Simulation summary

| crystal | symmetry | system | method | remark | result |
|---|---|---|---|---|---|
| In3GaO6 | R-3 | - | G0W0 with the Bethe-Salpeter equation (from r²SCAN) | estimated for the indirect exciton, with the direct one at 3.23 eV | calculated G0W0+BSE optical gap 3.12 eV |
| MgV4O9 | P4/n, #85 | - | r²SCAN+U | - | largest atomic magnetic moment 0.71 Bohr magnetons; magnetisation μ_0M 0.00 T; magnetic energy difference ΔE = E_other − E_FM (lowest-energy other order) -3 meV per magnetic atom |
| InAlN2 | Pna2_1, #33 | - | HSE06 | - | net spin moment 0.00 μB/atom |
| Li2MgF4 | Pbam, #55 | - | r²SCAN+rVV10 | - | average volume per atom 9.6 A^3/atom |
| Sr2Zn3As2O2 | I4/mmm | - | TASK | - | calculated energy gap 1.52 eV |
| Ga3O3N | R-3m, #166 | - | HSE06 with spin-orbit coupling where it matters, at 300 K | - | density of states effective mass for electrons m_de with the HSE06 hybrid functional 0.25 m₀ |
| K2Ni3Se4 | Fddd | - | phonons at Γ and the response to a field (r²SCAN+rVV10) | - | static dielectric constant ε_s (AMSET input) 10.4; effective polar-optical-phonon (POP) energy 15 meV |
| MgHg2Se3 | Imm2, #44 | - | r²SCAN+rVV10 | - | K_0 52 GPa |
| AgMg2AlS4 | Pmn21 | element: S | BSE on r²SCAN | - | BSE core-exciton binding energy of the first S K-edge peak -0.8 eV; S K-edge linear dichroism 0.12 Mb |
| NaBaTeF | P4/nmm, #129 | - | AMSET (on r²SCAN's bands) | - | electron mobility in the photodiode 6.3 cm² V⁻¹ s⁻¹; hole drift mobility in the photodiode 5.3 cm² V⁻¹ s⁻¹ |
| BaBi3 | Pm-3m, #221 | - | r²SCAN+rVV10 | - | K_0 45 GPa |
| BaCu2Sb2(110) surface | P4/nmm, #129 | - | r2SCAN | - | surface energy γ 0.62 J/m2 |